Computed values

[LDA] trigonal RbK3Na2As2 in No. 156, neutral vacancy on the Na sublattice (site 1 of 2), 32-atom cell, from the pure elements (remark: doubtful: it includes the strain energy of another functional's geometry): E_form = 1.4 eV
[r2SCAN+D4] monoclinic NaSr2LaS4 in No. 10, neutral vacancy on the S sublattice (next to 2 La, 1 Na and 3 Sr), 32-atom cell, from the pure elements: E_form = 5.5 eV
[optPBE-vdW] trigonal HfTi9Ge6 in No. 149, neutral Hf on the Ti site (site 1 of 4), 32-atom cell, from the pure elements (remark: doubtful: it includes the strain energy of another functional's geometry): E_form = 0.0 eV
[LDA] trigonal Ga7AlTeSe7 in No. 156, neutral Te on the Se site (site 7 of 7), 48-atom cell, from the pure elements (remark: doubtful: it includes the strain energy of another functional's geometry): E_form = 0.6 eV
[r2SCAN] tetragonal Ba9SrCa2 in No. 123, neutral Sr on the Ba site (site 2 of 4), 24-atom cell, from the pure elements: E_form = 0.0 eV
[vdW-DF-cx] monoclinic Ba2AgB2O6 in No. 12, neutral vacancy on the Ag sublattice, 66-atom cell, from the pure elements (remark: doubtful: it includes the strain energy of another functional's geometry): E_form = 0.9 eV
[r2SCAN] HfPt2NiSi4 in Pm, neutral Hf vacancy, 32-atom cell, from the pure elements: E_form = 2.0 eV
[r2SCAN+D3(BJ)] rhombohedral PbBrI in No. 166, neutral Cu at an interstitial site, 24-atom cell, from the pure elements: E_form = 2.3 eV
[r2SCAN+rVV10] hexagonal BaCu2Al3 in No. 191, neutral vacancy on the Cu sublattice, 36-atom cell, from the pure elements: E_form = 0.8 eV
[r2SCAN+D3(BJ)] orthorhombic Y4Pd3Ge in No. 25, neutral vacancy on the Y sublattice (next to 1 Ge and 6 Pd), 32-atom cell, from the pure elements: E_form = 3.1 eV
[MACE-MPA-0 (machine-learned potential)] orthorhombic Ba4Au3Al in No. 25, neutral Al on the Au site (site 2 of 3), 32-atom cell, from the pure elements: E_form = 1.2 eV
[PBEsol] MgMnTeO6 in P312, neutral O vacancy, 27-atom cell, from the pure elements (remark: not the ground state): E_form = 2.8 eV
[PET-MAD-S 1.6 (machine-learned potential)] monoclinic In5GaP3As3 in No. 6, neutral vacancy on the In sublattice (site 2 of 5), 24-atom cell, from the pure elements: E_form = 3.8 eV
[PBEsol] Ca4Mg in I4/m, neutral Ca vacancy, 25-atom cell, Ca-rich: E_form = 1.0 eV
[SevenNet-l3i5 (machine-learned potential)] tetragonal Ca2ZnSn in No. 123, neutral Ca on the Sn site, 32-atom cell, from the pure elements: E_form = 1.4 eV
[HSE06] KYGeS4 in P21, neutral K vacancy, 28-atom cell, from the pure elements (remark: doubtful: it includes the strain energy of another functional's geometry): E_form = 4.5 eV
[LDA] Ga7P2As2Sb3 in Cm, neutral Ga vacancy (site 6 of 7), 42-atom cell, from the pure elements (remark: doubtful: it includes the strain energy of another functional's geometry): E_form = 2.1 eV
[HSE06] orthorhombic ScCu2Si in No. 63, neutral vacancy on the Si sublattice, 32-atom cell, from the pure elements (remark: doubtful: it includes the strain energy of another functional's geometry): E_form = 2.0 eV
[r2SCAN+D3(BJ)-ATM] Sc3Pt7Si4 in P-1, neutral Si-on-Pt antisite (next to 4 Si), 28-atom cell, from the pure elements (remark: doubtful: it includes the strain energy of another functional's geometry): E_form = 2.3 eV
[vdW-DF-C09] tetragonal Sr2MgRhO6 in No. 87, neutral vacancy on the Sr sublattice, 30-atom cell, from the pure elements (remark: not the ground state; doubtful: it includes the strain energy of another functional's geometry): E_form = 9.6 eV
[mBEEF] alpha-Li7VN4, neutral N on the Li site (next to 4 Li, 4 N and 2 V), 48-atom cell, from the pure elements (remark: doubtful: it includes the strain energy of another functional's geometry): E_form = 3.6 eV
[HSE06] Al2PAs in Pca21, neutral Al-on-As antisite, 32-atom cell, from the pure elements: E_form = 2.6 eV
[PBEsol] V3GaC2 in P63/mmc, neutral Ga vacancy, 48-atom cell, from the pure elements: E_form = 2.5 eV
[vdW-DF2] rhombohedral Mg4Pt2Ag in No. 166, neutral vacancy on the Ag sublattice, 28-atom cell, from the pure elements (remark: doubtful: it includes the strain energy of another functional's geometry): E_form = 0.0 eV
[r2SCAN] NbW2SnS8 in P3m1, neutral W vacancy (site 2 of 2), 36-atom cell, from the pure elements (remark: doubtful: it includes the strain energy of another functional's geometry): E_form = 5.1 eV
[r2SCAN] tetragonal Ta2VW3 in No. 123, neutral vacancy on the W sublattice (14-fold site), 24-atom cell, from the pure elements (remark: doubtful): E_form = 3.6 eV
[r2SCAN+SOC] monoclinic Y4SbAsSe2 in No. 10, neutral Y interstitial, 32-atom cell, from the pure elements (remark: doubtful: it includes the strain energy of another functional's geometry): E_form = 4.6 eV
[r2SCAN+D3(BJ)] RhPt2 in I4/mmm, neutral Pt vacancy, 27-atom cell, Pt-rich: E_form = 1.1 eV
[r2SCAN+rVV10] trigonal Ba3LaSn2O9 in No. 164, neutral vacancy on the O sublattice (6-fold site), 30-atom cell, from the pure elements: E_form = -0.1 eV
[HSE06] rhombohedral MgRh2BiO6 in No. 146, neutral vacancy on the Rh sublattice (site 1 of 2), 40-atom cell, from the pure elements (remark: doubtful: it includes the strain energy of another functional's geometry): E_form = 2.9 eV
[HSE06] rhombohedral Cu2ZnO4 in No. 160, neutral vacancy on the O sublattice (site 2 of 4), 28-atom cell, from the pure elements (remark: doubtful: it includes the strain energy of another functional's geometry): E_form = -1.7 eV
[PET-MAD-S 1.6 (machine-learned potential)] SnPtSe4 in P-3m1, neutral Se-on-Pt antisite, 24-atom cell, from the pure elements (remark: doubtful: it includes the strain energy of another functional's geometry): E_form = 2.4 eV